When Nb3WCo2Si4 [C2] is calculated with r²SCAN, the mean distance from the W site to its 15 nearest neighbours is 2.882 Å.